{"compound": "Sc5SiTe4", "space_group": "I4/m", "system": "(100) surface, 18.2 Å film", "method": "r2SCAN+D3(BJ)-ATM", "remark": "doubtful: it includes the strain energy of another functional's geometry", "surface energy [J/m²]": 0.99}
{"compound": "Sr4YSe5", "space_group": "I4/m", "system": "Te(Se) center (next to 4 Sr and 2 Y), 1 out of 15", "method": "PET-OMAD-S (machine-learned potential)", "ΔE_sub [eV]": 0.84}
{"compound": "PtPd3", "space_group": "P-6m2", "system": "(11-20) facet, 6.8 Å thick", "method": "TASK", "calculated bandgap energy [eV]": 0.00}
{"compound": "Ca4RhPd3", "space_group": "P4/mmm", "system": "Rh(Ca)^{0} center, supercell of 32 atoms", "method": "HSE06 hybrid DFT", "mean density of states in a window of roughly ±0.4 eV centred on EF [states/eV per atom]": 0.364}
{"compound": "Rb4Ag2As2SeS7", "space_group": "P1", "system": "widely separated impurity pair", "method": "HSE06 hybrid DFT", "a [Å]": 7.880, "b-axis lattice constant [Å]": 11.31, "unit cell dimension c [Å]": 11.60, "shortest Se···Se pair distance d_min [Å]": 4.841}
{"compound": "MnAu2Ag", "space_group": "I-4m2", "system": "(100) surface, 8.0 Å film", "method": "HSEsol", "largest local magnetic moment (spin contribution) [μ_B]": 4.660}
{"compound": "SrCaGa2", "space_group": "Amm2", "method": "DFT (PBEsol)", "a [Å]": 4.426, "b-axis lattice constant [Å]": 4.101, "unit cell dimension c [Å]": 12.00, "crystallographic density Dx [g/cm3]": 4.074, "average nearest-neighbor distance [Å]": 2.932, "shortest interatomic distance [Å]": 2.687}
{"compound": "CuBiIn4Se8", "space_group": "R3m", "system": "V(In)^{0} center (4-fold site), pure-element reservoirs, 28-atom supercell", "method": "r2SCAN meta-GGA", "formation enthalpy [eV]": 2.92}
{"compound": "scheelite-type scandium vanadate", "space_group": "I41/a", "system": "Zn(V) center, 1 out of 4", "method": "r2SCAN+rVV10", "net μ_spin per cell [μ_B]": 3, "largest local magnetic moment (spin contribution) [μ_B]": 0.712}
{"compound": "HfZrS2Te2", "space_group": "C2/m", "method": "r2SCAN+D3(BJ)", "a [Å]": 14.34, "b-axis lattice constant [Å]": 3.793, "unit cell dimension c [Å]": 6.561, "crystallographic density Dx [g/cm3]": 5.933, "average nearest-neighbor distance [Å]": 2.655, "cell angle beta (conventional cell) [°]": 112.5}
{"compound": "mercury selenide", "space_group": "Pmmn", "system": "(100) facet, 6.5 Å thick", "method": "HSE06 hybrid DFT", "ionization energy [eV]": 6.02, "lab value": "HgSe (F-43m): ionisation energy 5.8 eV (photoelectric threshold)"}
{"compound": "CdZn4Se2Te3", "space_group": "R3m", "method": "DFT (PBEsol)", "calculated bandgap energy [eV]": 0.18}
{"compound": "Cs2O8IBr", "space_group": "I-4m2", "method": "HSE06 hybrid DFT", "crystallographic density Dx [g/cm3]": 3.761, "average nearest-neighbor distance [Å]": 1.937, "a [Å]": 5.977, "unit cell dimension c [Å]": 14.85, "average bond length from Br to its 4 closest atoms [Å]": 1.616, "average bond length from I to its 4 closest atoms [Å]": 1.759}
{"compound": "La3Ag5Zn6", "space_group": "C2/m", "method": "r2SCAN+D3(BJ)-ATM", "mean density of states in a window of roughly ±0.4 eV centred on EF [states/eV per atom]": 0.551}
{"compound": "Cd3Hg4STe6", "space_group": "P1", "system": "In(Hg) center (site 2 of 4), 1 out of 8", "method": "DFT (PBEsol)", "ΔE_sub [eV]": 0.15}
{"compound": "FeRu5Sn6", "space_group": "C2/m", "method": "PET-OMat-S (machine-learned potential)", "incompressibility [GPa]": 131}
{"compound": "ScBiSb2Se6", "space_group": "Cm", "system": "sheet, 2 layers", "method": "HSE06+D3", "effective mass of electrons [m₀]": 0.20}
{"compound": "Sc2MoSi2", "space_group": "P4/mbm", "system": "(100) facet, 6.7 Å thick", "method": "DFT (PBEsol)", "mean density of states in a window of roughly ±0.2 eV centred on EF [states/eV per atom]": 1.033}
{"compound": "IrNi2AgO6", "space_group": "R3", "system": "F(O) center (4-fold site), 1 out of 24", "method": "DFT (PBEsol)", "remark": "doubtful", "a [Å]": 5.082, "unit cell dimension c [Å]": 14.06, "average bond length at the dopant site (4 nearest neighbors) [Å]": 2.192, "relative change in volume per atom [%]": 1.573}
{"compound": "TaWMo14", "space_group": "P4/mmm", "system": "neutral Ta-on-Mo antisite (site 2 of 5), 32-atom cell, from the pure elements", "method": "PET-MAD-S 1.6 (machine-learned potential)", "formation enthalpy [eV]": -0.52}
{"compound": "δ-Pd2Al3", "system": "(10-10) facet, 14.6 Å thick", "method": "r2SCAN meta-GGA", "average nearest-neighbor distance [Å]": 2.508, "z_max − z_min of the slab's atomic positions [Å]": 13.21, "shortest interatomic distance [Å]": 2.445}
{"compound": "beta-GaSe", "space_group": "P63/mmc", "system": "Mo substituting for Ga, 1 in 16", "method": "r2SCAN+D3(BJ)", "remark": "doubtful", "net μ_spin per cell [μ_B]": 1.001, "largest local magnetic moment (spin contribution) [μ_B]": 0.932}
{"compound": "UMn4P2", "space_group": "P42/mnm", "system": "(100) facet, 10.4 Å thick", "method": "HSE06 hybrid DFT", "remark": "doubtful", "work function φ [eV]": 4.66}
{"compound": "ZrTi2PdNi3P4", "space_group": "Pm", "method": "HSE06 hybrid DFT", "remark": "doubtful: it includes the strain energy of another functional's geometry", "energy relative to the composition-weighted average of Zr3PdNi3P4 and Ti3PdNi3P4 in their Pm forms [meV/atom]": 18.77}